DFT results

Within r2SCAN meta-GGA, V4Rh3Pt2 in C2/m is found to have a mean atomic volume of 13.9 A^3/atom.